r2SCAN+rVV10 with HSE06 band edges run on 1L-CdPSe3/1L-arsenene finished: electron barrier from the lower sheet into the upper = -0.315 eV
r2SCAN+rVV10 with HSE06 band edges run on 1L-MoSTe/1L-MoSeTe finished: electron barrier from the lower sheet into the upper = 0.137 eV